{"formula": "tetragonal In2MgSe4", "sg": "#111", "xc": "r²SCAN", "bulk modulus [GPa]": 35}
{"formula": "orthorhombic In8Co2CaSr", "sg": "#25", "xc": "PET-OMat-S (machine-learned potential)", "shear modulus (Hill average) [GPa]": 27.41, "Young's modulus (Hill average) [GPa]": 70.19, "Poisson's ratio (Hill average)": 0.280, "longitudinal speed of sound in a polycrystal [km/s]": 3.615, "transverse speed of sound in a polycrystal [km/s]": 1.998, "elastic Debye temperature [K]": 231.5}
{"formula": "hexagonal AgCu2", "sg": "#194", "xc": "optB86b-vdW", "remark": "doubtful: it includes the strain energy of another functional's geometry", "formation energy [eV/atom]": 0.18}
{"formula": "Sr2WTiO6", "sg": "C2/m", "case": "-2.4% uniaxial strain along [100]", "xc": "optB88-vdW", "density of states within about 0.2 eV of the Fermi level [states/eV per atom]": 0.281}
{"formula": "monoclinic Zr3PbSrO8", "sg": "#8", "xc": "HSE", "lattice constant a [Å]": 12.06, "lattice constant b [Å]": 6.514, "lattice constant c [Å]": 5.514, "density [g/cm³]": 5.700, "mean distance to the nearest neighbour [Å]": 2.127, "β of the conventional cell [°]": 110.5}
{"formula": "cubic CO", "sg": "#216", "xc": "r2SCAN+rVV10", "theoretical band gap [eV]": 0.00}
{"formula": "Y4CoRhPd", "sg": "P2/m", "xc": "GGA-PBEsol", "formation energy [eV/atom]": -0.51}
{"formula": "YTaPb", "sg": "P4/nmm", "xc": "r²SCAN", "density of states within about 0.2 eV of the Fermi level [states/eV per atom]": 0.856}